Calculated properties

RPBE run on RuAl(110)-supported Au_3 cluster (bare support), best structure from the search, no reaction with the substrate (remark: the same calculation in r2SCAN+rVV10 missed its lab check) finished: binding energy per atom against isolated adatoms (positive if bound) = 0.07 eV, energy to detach one atom as an isolated adatom = 0.13 eV, energy per atom relative to the bulk metal = -0.29 eV, binding energy per atom against free atoms (positive if bound) = 2.75 eV
r²SCAN-D4/SMD//B3LYP-D4 run on the aqueous cleavage of the Si-N bond of Si(CH3)(NH2)2-NHSiH3 (a cluster model of SiCN) by HF with HCl, 3 further explicit waters, etchant at 1 mol/L, its parts already together, associative path (remark: this method missed its lab check; in ωB97M-V/SMD it lies below a neighboring minimum, so is no barrier from that side) finished: Gibbs energy of the second transition state relative to the separated reactants (2 H transfers, 25 °C) = -60.5 kJ/mol, Gibbs energy of the third transition state relative to the separated reactants (H transfer, 25 °C) = -57.6 kJ/mol
r²SCAN+rVV10 run on ScF3(100) (5-fold-coordinated site), ligand transfer F* + BBr3 → Br* + BFBr2, which hands Br to a top Sc atom (originally bonded to 5 F), surface unit cell of 1.62 nm² (remark: the saddle covers only a later part of the step) finished: Bader charge of the reacting Sc atom at the transition state = 2.26 e, Bader charge of the reacting F atom at the transition state = -0.88 e, Bader charge of the reacting B atom at the transition state = 1.91 e, Bader charge of the reacting Br atom at the transition state = -0.60 e
RPBE on r²SCAN geometries run on Be interstitial in a-Ta4N, relaxation started from the biggest holes in the network, averaged over sites (remark: not checked against measurements; a learned potential made the glass) finished: solution energy (against bulk Be) = -0.69 eV
DFT (r2SCAN) run on Ni2Si (Pnma), Ti_Si defect (remark: not checked against measurements) finished: solution energy (against bulk Ti and bulk Si) = 0.51 eV
HSE06 on r²SCAN geometries run on amorphous phase of In-Ga-Zn-O with 2:3:1 cation stoichiometry, O atom (bonded to 1 Ga and 3 Zn; 3.22 Å from the defect) at interstitial H (charge -1; as a hydroxyl; nearest metals Zn at 2.4 Å, Zn at 2.5 Å, In at 2.6 Å, Ga at 2.9 Å and Ga at 3.3 Å) (remark: such values missed their lab check; a learned potential made the glass; metals trap two of the electrons, and in HSE06 such forms are almost never as stable as charge +1; includes a lasting rearrangement of the glass) finished: quadrupole coupling C_Q of ¹⁷O = 3.10 MHz
PBEsol on HSE06 geometries run on A-La2O3, C_O defect, net charge 0, electron spin 1, O position with 6 × La at d_avg = 2.73 Å, defect symmetry ≈ C2h (remark: such values missed their lab check; not corrected for spin contamination; values under 150 MHz may be the supercell's) finished: zero-field splitting D (spin-spin part only) = 16023 MHz, size of the zero-field splitting E (spin-spin part only) = 76 MHz
DD-PBE0 on HSE06 geometries run on β-Si3N4, Ir_i defect, charge +1, spin 1, about S6 symmetry, nucleus: Si with 4 N at 1.72 to 1.76 Å, 3.47 Å from the atom with the most spin, mean of 6 alike finished: net spin on the atom (in its Voronoi cell) = 0.002 electrons
rev-vdW-DF2 with HSE06 band edges run on Bi3SbTe6 (R-3m), Ge_Te defect, ordered alloy, 6c site coordinated by 3 Bi (mean distance 3.07 Å), elemental reservoirs (remark: not checked against measurements) finished: formation energy with Fermi level in mid gap = 1.34 eV, most stable charge with Fermi level in mid gap = -2 e
r²SCAN+rVV10//rev-vdW-DF2 run on Rh(C2H4)2(acac) adsorbed on Rh(211) precovered with 7.3 CO per nm², 1.78 nm² cell, acac: acetylacetonate (remark: the same calculation in rev-vdW-DF2 missed its lab check on clean surfaces; the slab's lower magnetic state isn't used; it binds differently on the clean surface) finished: change in adsorption energy from the clean surface (positive if weaker) = 1.27 eV
transition-state theory on r²SCAN+rVV10 run on a-Ta2O5 with 4.7 OH/nm², reaction O-H* + O-HfCl3* → (O)2HfCl2* + HCl (later ligand exchange; following O-H* + HfCl4 → O-HfCl3* + HCl; the grafted Hf is bonded to two O and one OH of the surface), surface cell area 1.27 nm² (remark: this method missed its lab check on barriers; may be largely strain; one patch of a glass that a learned potential made; the products lie above the transition state) finished: log10 of the rate constant of crossing the barrier in s⁻¹ (100 °C) = 1.3, log10 of the rate constant of crossing the barrier in s⁻¹ (200 °C) = 3.8, log10 of the rate constant of crossing the barrier in s⁻¹ (300 °C) = 5.4, log10 of the rate constant of crossing the barrier in s⁻¹ (400 °C) = 6.6
DFT (r2SCAN) run on Ta at the coincidence interface of Rh(111) with O-terminated α-quartz SiO2(0001), one solute atom per 0.81 nm², matched at 13:4 surface cells, rotated by 13.9°, SiO2 strained by -1.5% and -1.5% (remark: this method missed its lab check; an idealized interface, with no sites tried inside the SiO2; may depend strongly on the coverage; the host has moments that may be an artifact; the fracture surfaces are metastable; the bare oxygen-rich face may have a lower form) finished: Rice-Wang change in the work of separation per solute atom (negative if embrittling) (solute on the Rh fracture surface) = 2.32 eV, change in the work of separation per area (solute on the Rh fracture surface) = 0.46 J/m²
TASK run on Ge-on-Hf substitutional defect near the amorphous HfO2/amorphous SiO2 heterointerface, a-HfO2 side, 0.1 Å from interface 2, site with 7 O nearest neighbors (remark: one site in one model; a metastable level in HSE06; includes a wider rearrangement of the stack; not converged with the cell's size; the same calculation in HSE06 missed its lab check) finished: transition level above valence band of amorphous HfO2 (-1/-2) = 2.34 eV
r²SCAN+rVV10 run on amorphous GeSe2, reaction Se-Se + CH3OH → Se-OCH3 + H-Se of one molecule with one Se-Se bond, mean over 3 typical bonds (remark: this method missed its lab check on reaction energies; a learned potential made the glass; at some sites it includes a lasting rearrangement of the glass) finished: reaction energy (from the free gas and the empty glass, negative if favourable) = 1.11 eV
PBEsol on HSE06 geometries run on Si, Zn_Si–Cr_i, charge +1, spin 3/2, about C3v symmetry, nucleus: Si with 4 Si at 2.36 to 2.40 Å and 1 Cr at 2.87 Å, 2.87 Å from the atom with the most spin, mean of 3 alike (remark: may be spin-contaminated; the isotropic part lacks core polarization) finished: isotropic ²⁹Si hyperfine coupling a = -1.34 MHz, axial ²⁹Si hyperfine coupling b (A∥ = a + 2b) = -1.61 MHz
LAK with a full core hole on r²SCAN geometries run on amorphous InGaZnO4 of low density (5.53 g/cm³), O atom (of a hydroxyl; neighbours Zn at 2.05 Å (which has 4 O), In at 2.12 Å (5 O); H at 0.967 Å; 0.97 Å from the defect) at interstitial H (charge +1; as a hydroxyl; nearest metals In at 2.5 Å, Zn at 2.6 Å, Zn at 2.8 Å, Ga at 2.9 Å and Zn at 3.2 Å) (remark: such values missed their lab check; a learned potential made the glass) finished: shift of the onset of the O K-edge absorption (relative to the same atom without the defect) = 2.20 eV, shift of the centroid of the O K-edge absorption (relative to the same atom without the defect) = 0.75 eV
a mean-field microkinetic model on r²SCAN+rVV10//rev-vdW-DF2 (worse than guessing on published processes) run on three-step thermal ALD of iridium on the Ir(111) surface with an IrCp(COD)–O3–H2 pulse sequence, doses: 10 Pa for 2 s then 100 Pa for 10 s then 100 Pa for 10 s, with 5 s purges, cod: 1,5-cyclooctadiene (remark: this model missed its lab check; the model has no sink for the precursor's carbon, so any that stays limits growth; self-limited growth) finished: net Ir growth per cycle (400 °C) = 1.5 atoms/nm²
r²SCAN ΔSCF on r²SCAN+rVV10 geometries run on adsorbate-free Ru(0001), C atom (bonded to 2 H and 2 C; one of 2 alike) of intact adsorbed BuOH, surface concentration Γ = 0.99 nm⁻² (remark: not checked against measurements) finished: core-level C 1s binding-energy shift (relative to C bonded to 2 H and 2 C in gaseous BuOH, a mean over 2 such atoms, after adding the adsorbate-free surface's work function) = -0.76 eV, initial-state part of the C 1s shift (relative to C bonded to 2 H and 2 C in gaseous BuOH, a mean over 2 such atoms, after adding the adsorbate-free surface's work function) = 1.50 eV, final-state (screening) part of the C 1s shift (relative to C bonded to 2 H and 2 C in gaseous BuOH, a mean over 2 such atoms, after adding the adsorbate-free surface's work function) = -2.26 eV
HSE06 ΔSCF on r²SCAN+rVV10 geometries run on AlN(0001) surface with three F atoms per four surface Al atoms, N atom (bonded to 2 C and Hf; one of 2 alike) of intact adsorbed Hf(NMe2)4, surface concentration Γ = 1.00 nm⁻² (remark: its lab check passed, but had no case like this; the slab has an unscreened polarization field; partly dissociated, with a bond stretched by over 18%; the slab's own field lowers the top's lines by roughly 0.55 eV against the substrate's; a bond of the surface opens) finished: core-level N 1s binding energy (from the vacuum level of the adsorbate-free surface, calibrated to one measured line) = 403.51 eV, core-level N 1s binding-energy shift (relative to the substrate's own line) = 0.03 eV
LAK on r²SCAN geometries run on amorphous In-Ga-Zn oxide (In:Ga:Zn = 4:1:1), In atom (bonded to 6 O; 2.69 Å from the defect) at interstitial H (charge +1; as a hydroxyl; nearest metals Ga at 2.3 Å, Ga at 2.6 Å, In at 2.7 Å, Zn at 3.2 Å and In at 3.2 Å) (remark: such values missed their lab check, which had only other elements; a learned potential made the glass) finished: quadrupole coupling C_Q of ¹¹⁵In = 121 MHz
r²SCAN with half a core hole run on amorphous phase of In-Ga-Zn-O with 3:2:1 cation stoichiometry, O atom (neighbours Ga at 1.88 Å (which has 5 O), In at 2.08 Å (5 O), In at 2.10 Å (6 O)), melt-quench model no. 8, without defects, 1 eV smearing, energy calibration from the experimental ZnO peak position (remark: not checked against measurements; a learned potential made the glass) finished: peak cross-section of the O K-edge absorption (1st of 4 peaks) = 0.84 Mb, peak cross-section of the O K-edge absorption (2nd of 4 peaks) = 0.91 Mb, peak cross-section of the O K-edge absorption (3rd of 4 peaks) = 0.81 Mb, peak cross-section of the O K-edge absorption (4th of 4 peaks) = 1.08 Mb
r²SCAN + T-matrix and Boltzmann transport run on cubic BP, Ni_B defect, net charge +1 per defect, number density 1 x 10^20/cm^3, scattering by free charge carriers excluded (remark: this method missed its lab check on dopants that give free carriers; rough, as its electronic state depends on the k-points) finished: mean phonon-defect scattering rate from the force-constant change alone (1.5 THz) = 0.75 ns⁻¹, mean phonon-defect scattering rate from the force-constant change alone (2 THz) = 2.8 ns⁻¹, mean phonon-defect scattering rate from the force-constant change alone (3 THz) = 25 ns⁻¹, mean phonon-defect scattering rate from the force-constant change alone (4 THz) = 170 ns⁻¹, mean phonon-defect scattering rate from the force-constant change alone (6 THz) = 170 ns⁻¹, mean phonon-defect scattering rate from the force-constant change alone (8 THz) = 150 ns⁻¹
r²SCAN+rVV10 run on organosilicate glass (SiCOH) with CH3/Si = 1 (Si22C22O33H66 model), reaction Si-O + CH3OH → Si-OCH3 + H-O of one molecule with one Si-O bond, TS structure, for one Si–O bond (1.63 Å, Si–O–Si angle 132°) chosen for a low-lying TS, with 3 O and 1 C around the attacked Si and 2 Si around the leaving O (remark: the glass is a bond-switching model; the highest of 2 saddles) finished: imaginary wavenumber with the rest of the glass held still = 261 cm-1, distance from the attacked Si to the leaving O = 1.82 Å, distance from the attacked Si to the molecule's O = 1.87 Å, distance from the molecule's O to the transferred H = 1.51 Å, distance from the leaving O to the transferred H = 1.04 Å
B3LYP-D4/C-PCM run on the second transition state in the aqueous oxidation of the Si-Si bond of Si(OH)3-SiH2SiH3 (a cluster model of silicon) by peracetic acid, 3 further explicit waters, etchant at 1 mol/L, multistep oxidation; at this point: Si-O forms, Si-Si breaks and O-O breaks finished: Si-Si distance (bond to the leaving group) = 2.419 Å, magnitude of the imaginary frequency = 392 cm-1